First-principles data

r2SCAN predicts that tetragonal cesium copper fluoride (Cs2CuF6) (I4/mmm) has a nearest-neighbour Cu–F distance of 1.76 Å and a nearest-neighbour Cs–F distance of 3.16 Å.
r2SCAN+U gives VP4O12 (Pbcn) a hole effective mass along the c axis of 5.0 m0.
r2SCAN gives Mg2NbPd3 (P4/mmm) a mean Bader effective charge Q_B of Mg of 1.57 e, a mean Bader effective charge Q_B of Nb of 1.01 e and a mean Bader effective charge Q_B of Pd of -1.38 e.
r2SCAN predicts that orthorhombic Pd-Cu-Ga compound Pd3CuGa (Cmcm) has a real part of the dielectric function at 633 nm of -7.3 and an optical dielectric constant (imaginary part, 633 nm) of 15.
r2SCAN gives rhombohedral Cu-Ga compound Cu18Ga (R-3) a C_abs/V of a small sphere in water (400–700 nm) of 28 μm²/μm³ and a C_abs/V of a small sphere in water (700–1350 nm) of 0.91 μm²/μm³.
r2SCAN predicts that rhombohedral silicon hexaboride (R-3m) has a Si 3p PDOS at E_F (states/eV/Si atom) of 0.52 and a B 2p PDOS at E_F (states/eV/B atom) of 0.16.
r2SCAN predicts that orthorhombic yttrium chromium sulfide (YCrS3) (Pnma) has a mean Bader effective charge Q_B of Y of 2.04 e, a mean Bader effective charge Q_B of Cr of 1.42 e and a mean Bader effective charge Q_B of S of -1.15 e.
r2SCAN+rVV10 gives Ta2OTe4Br10 (P-1) a ∂E_g/∂p of -97.9 meV/GPa, a theoretical dE_g/d ln V of 1.58 eV, a theoretical dE_g^dir/d ln V of 1.70 eV and a hydrostatic bulk modulus of 16.1 GPa.
r2SCAN+rVV10 predicts that monoclinic CdSbO2F (P2_1/m) has a V/N of 15 Å³/atom.
r2SCAN shifted to the HSE06 gap with spin–orbit coupling predicts that monoclinic Pb3Te2Cl2 (C2/m) has a theoretical absorption edge offset above E_g of 0.00 eV, an E_onset (direct absorption, α = 10/μm) of 1.75 eV, an α_direct at λ = 589 nm of 39 per μm and a limiting efficiency of a 0.5-micrometre-thick solar cell based on the direct absorption spectrum of 27.5 %.
r2SCAN+rVV10 predicts that monoclinic TaTeSe (P2_1/m) has a mean ε2 over 800–2500 nm (interband only, no Drude term) of 17.
r2SCAN gives CaSn2 (Cmmm) a V/N of 27 Å³/atom.
r2SCAN predicts that orthorhombic cesium magnesium fluoride (Cs4Mg3F10) (Cmce) has an electron effective mass along c of 0.46 m0, an electron effective mass m_e* along the a direction of 0.52 m0 and an electron m* (∥ b) of 0.53 m0.
r2SCAN predicts that LiTl2MnI6 (P-1) has an average spin moment per Mn atom including induced moments of 4 Bohr magnetons.
r2SCAN predicts that Y2RuIr3Ga4 (P-4m2) has a mean Bader effective charge Q_B of Y of 1.85 e, a mean Bader effective charge Q_B of Ru of -0.78 e, a mean Bader effective charge Q_B of Ir of -1.49 e and a mean Bader effective charge Q_B of Ga of 0.39 e.
r2SCAN gives rhombohedral sodium lithium plutonium chloride (NaLi2PuCl6) (R3) an energy offset ΔE to the next same-spin valence band of 0.22 eV and an energy separation between the spin-up and spin-down valence-band maxima of 2.40 eV.
r2SCAN gives monoclinic gold tin antimonide (Au4Sn2Sb) (P2_1/m) a mean Bader effective charge Q_B of Au of -0.46 e, a mean Bader effective charge Q_B of Sn of 0.74 e and a mean Bader effective charge Q_B of Sb of 0.35 e.
r2SCAN predicts that orthorhombic Ba-Au compound Ba3Au8 (Immm) has a real part of the dielectric function at 633 nm of -4.2 and an optical dielectric constant (imaginary part, 633 nm) of 11.
r2SCAN predicts that monoclinic KCm(NH2)4 (C2/c) has an EFG tensor eigenvalue V_zz for K of 1.85 ×10²¹ V/m², an EFG asymmetry parameter η at the K site of 0.56, a K NQCC (absolute value) of 2.69 MHz and a highest pure quadrupole resonance frequency of potassium of 1.41 MHz.
r2SCAN predicts that monoclinic Mg-Zn-Al compound Mg2ZnAl2 (C2/c) has a mean Bader effective charge Q_B of Mg of 1.10 e, a mean Bader effective charge Q_B of Zn of -1.65 e and a mean Bader effective charge Q_B of Al of -0.28 e.
r2SCAN predicts that tetragonal Ba-Ga-Sn compound Ba2Ga5Sn3 (P-4m2) has a real part of the dielectric function at 633 nm of 1.3 and an optical dielectric constant (imaginary part, 633 nm) of 32.
r2SCAN gives orthorhombic ordered Ta0.25Nb0.75Mo2 (Immm) a N(E_F) including spin-orbit coupling of 0.43 per eV per atom.
r2SCAN with spin–orbit coupling gives C16H14N2OS (P21) a valence-band spin splitting of 0.00 meV and a spin splitting Δ_CB of 0.00 meV.
r2SCAN predicts that monoclinic ordered Hf0.5Zr0.5 (C2/m) has a Zr NQCC (absolute value) of 20.6 MHz and a highest pure quadrupole resonance frequency of zirconium of 6.17 MHz.